Simulation summary

| Compound | Space group | Functional | Result |
|---|---|---|---|
| CoSnU | P-62m, no. 189 | r2SCAN | energy of formation -0.21 eV per atom |
| (210)-oriented zinc-blende GeSi surface | F-43m, no. 216 | band alignment (HSE06, as a correction to r2SCAN+rVV10) | margin for making hydrogen at pH 7 by HSE06 0.25 eV; margin for making oxygen at pH 7 by HSE06 -0.43 eV; limiting margin for splitting neutral water by HSE06 at the most stable face -0.43 eV |
| Ca8GaO32Sr23 | P4/mmm, no. 123 | r2SCAN0 | energy of formation -2.90 eV per atom |
| BaPdGe3 | I4mm | r2SCAN+rVV10 | energy of formation -0.61 eV per atom |